We ran PBEsol on Pb2ZnSe2Te (I-4m2, tetragonal) and found that its formation energy is -0.27 eV atom⁻¹.
We ran PBEsol on TaMnGe (P-62m) and found that its formation energy is -0.34 eV atom⁻¹.
We ran LDA on CuAlGaTe4 (P222, orthorhombic) and found that its formation energy is -0.18 eV atom⁻¹.
We ran SevenNet-0 (machine-learned potential) on SrNi2Ga2 (I4/mmm, tetragonal) and found that its formation energy is -0.41 eV atom⁻¹.
We ran optB88-vdW on TiVCu (Cmmm, orthorhombic) (remark: doubtful: it includes the strain energy of another functional's geometry) and found that its formation energy is 0.01 eV atom⁻¹.
We ran BLYP on TaRhCoZn (I-4m2, tetragonal) (remark: doubtful: it includes the strain energy of another functional's geometry) and found that its formation energy is -0.31 eV atom⁻¹.
When Pb5S2Te3 (R-3m, rhombohedral) is calculated with SOGGA (remark: doubtful: it includes the strain energy of another functional's geometry), the formation energy is -0.39 eV atom⁻¹.
We ran r²SCAN on WZr2Mo2C5 (R3m, rhombohedral) and found that its formation energy is -0.34 eV atom⁻¹.
When Ba2Au4InSi3 (P-4m2, tetragonal) is calculated with AM05, the formation energy is -0.50 eV atom⁻¹.
When MgHg4S5 (P3m1) (P3m1 order with 20% unlike pairs) is calculated with optB88-vdW (remark: doubtful: it includes the strain energy of another functional's geometry), the formation energy is -0.62 eV atom⁻¹.
We ran r²SCAN on Hf2Fe2Zn (Immm, orthorhombic) (remark: doubtful: a missing or small moment may come from starting with too little spin, or none) and found that its formation energy is -0.04 eV atom⁻¹.
When Co2FePtNi2 (P4mm, tetragonal) is calculated with MS1 (remark: doubtful: it includes the strain energy of another functional's geometry), the formation energy is -0.12 eV atom⁻¹.
We ran PET-OMat-S (machine-learned potential) on Tl2TeCl4Br2 (I4/mmm, tetragonal) and found that its formation energy is -0.93 eV atom⁻¹.
When Pb2CdSnSe2S2 (Pm, monoclinic) is calculated with r²SCAN (remark: doubtful: it includes the strain energy of another functional's geometry), the formation energy is -0.58 eV atom⁻¹.
We ran SOGGA on Mg2CdGe4O7 (R3m) (remark: doubtful: it includes the strain energy of another functional's geometry) and found that its formation energy is -1.29 eV atom⁻¹.
When HfZr2NbS8 (I4/mmm, tetragonal) is calculated with r²SCAN, the formation energy is -1.26 eV atom⁻¹.
We ran PBEsol on TiNb5Co4Ni2 (Imm2) and found that its formation energy is -0.20 eV atom⁻¹.
When PdAu6Sn (I4/mmm) is calculated with vdW-DF-C09, the formation energy is -0.11 eV atom⁻¹.
We ran r²SCAN on Li3Ge (Fm-3m, cubic) and found that its formation energy is -0.35 eV atom⁻¹.
We ran LDA on Zr2FeSi2 (C2/m, monoclinic) (remark: doubtful: it includes the strain energy of another functional's geometry) and found that its formation energy is -0.94 eV atom⁻¹.
We ran PET-OMAD-S (machine-learned potential) on LiHgBi (Cmcm) (remark: doubtful: it includes the strain energy of another functional's geometry) and found that its formation energy is -0.22 eV atom⁻¹.
We ran WC on RuPdSb (F-43m, cubic) (remark: doubtful: it includes the strain energy of another functional's geometry) and found that its formation energy is 0.12 eV atom⁻¹.
We ran r²SCAN on RuPd4IrSi3 (Amm2, orthorhombic) and found that its formation energy is -0.55 eV atom⁻¹.
We ran r²SCAN on Ba2SbBr (R-3m, rhombohedral) and found that its formation energy is -1.85 eV atom⁻¹.
When LaAuSeSO8 (P3m1, trigonal) is calculated with SCAN (remark: doubtful: it includes the strain energy of another functional's geometry), the formation energy is -1.52 eV atom⁻¹.
We ran MACE-MPA-0 (machine-learned potential) on SnPd2Te3Se3 (P3m1, trigonal) and found that its formation energy is -0.29 eV atom⁻¹.
We ran PET-OMat-S+D3(BJ) (machine-learned potential) on In2B2Al3P7 (R3m, rhombohedral) and found that its formation energy is -0.14 eV atom⁻¹.
We ran LDA on Fe6InSi (R-3m, rhombohedral) (remark: doubtful: it includes the strain energy of another functional's geometry) and found that its formation energy is 0.01 eV atom⁻¹.
We ran r2SCAN+D3(BJ) on SrRuAs (P4/nmm) and found that its formation energy is -0.73 eV atom⁻¹.
We ran PET-OMat-S (machine-learned potential) on URu3B2 (P6/mmm, hexagonal) and found that its formation energy is -0.45 eV atom⁻¹.
We ran MACE-MPA-0 (machine-learned potential) on Ti6FeGa2 (P-62m) and found that its formation energy is -0.34 eV atom⁻¹.
When Na2AuBi (Cmcm, orthorhombic) is calculated with PET-OMat-S (machine-learned potential), the formation energy is -0.38 eV atom⁻¹.